Task: estimate the DFT (PBE) result for fluorite-type PtIn2.
Answer: density of states N(E) averaged over approximately E_F ± 0.2 eV 0.401 states/eV per atom, mean carrier speed at the Fermi energy 10.89 10⁵ m/s, Hill shear modulus 27.60 GPa, Young's modulus (Voigt–Reuss–Hill average) 75.15 GPa, C11 124.8 GPa and C12 73.06 GPa

Task: estimate the DFT (PBEsol) result for ordered Sn0.25Si0.75O2 (#10) (+0.75% uniaxial strain along [001]).
Answer: static k value 11.8

Q: What does DFT (PBE) give for Ta5WN3 (#8) (-1% biaxial strain in the (100) plane)?
A: The density of states N(E) averaged over approximately E_F ± 0.2 eV is 0.447 states/eV per atom, the strain energy E_s is 4.701 meV per atom and the average in-plane stress (σ_xx + σ_yy)/2 (tensile > 0) is -5.466 GPa.

Task: estimate the PET-MAD-S 1.6 (machine-learned potential) result for β1-NiZn (+1% biaxial strain in the (001) plane).
Answer: strain energy E_s 0.621 meV per atom and average in-plane stress (σ_xx + σ_yy)/2 (tensile > 0) 0.824 GPa

Task: estimate the DFT (PBE) result for cobaltic fluoride (CoF3) (#167).
Answer: mass density 4.059 g/cm³
Measurements on it find a density of 3.89 g/cm³ (293 K).

Task: estimate the AM05 result for ScTa (#123).
Answer: density of states N(E) averaged over approximately E_F ± 0.2 eV 1.189 states/eV per atom

Task: estimate the DFT (PBEsol) result for Ir2TlPb2 (#164).
Answer: Fermi-level density of states 0.322 states/eV per atom

Task: estimate the GFN1-xTB (tight binding) result for ordered Zr0.25Ti0.75O2 (#8) (at 10 GPa) (remark: doubtful).
Answer: reciprocal of the direction-averaged inverse hole effective mass 3.200 mₑ

Q: What does DFT (PBE) give for ordered Mg0.25Zn0.75O (#121) (+1.5% biaxial strain in the (001) plane, other dimensions held) (remark: without LO-TO splitting)?
A: The ω_max(Γ) is 492 cm-1.

Task: estimate the DFT (PBEsol) result for NaCuO4 (Amm2).
Answer: calculated E_gap 0.00 eV

Task: estimate the MACE-MPA-0 (machine-learned potential) result for ordered CoGe0.25Si0.75 (#146) (-1.2% biaxial strain in the (10-10) plane).
Answer: cell volume per atom 11.0 Å³/atom

Q: What does WC give for 211 MAX phase Zr2AlC (+1% uniaxial strain along [0001])?
A: The density of states N(E) averaged over approximately E_F ± 0.2 eV is 0.346 states/eV per atom.

Task: estimate the r2SCAN meta-GGA result for HfZrN2O (#8) (+3% biaxial strain in the (010) plane).
Answer: cell volume per atom 12.5 Å³/atom

Task: estimate the DFT (PBEsol) result for a 2D form of SnSSe (on the lattice of MoSSe).
Answer: mean nearest-neighbor separation 2.622 Å, geometric thickness (center to center of the outermost atoms) 3.853 Å and average Sn-site bond length (6 nearest neighbors) 2.675 Å

Task: estimate the DFT (PBE) result for Li8SrCaB4O12 (#10) (+1.5% shear strain between [001] and [010]).
Answer: mean nearest-neighbor separation 1.653 Å, shortest O nearest-neighbour distance 1.388 Å and longest O bond length in the first coordination shell 1.406 Å

Q: What does DFT (PBEsol) give for Hg2Ge (#141)?
A: The cell volume per atom is 22.6 Å³/atom.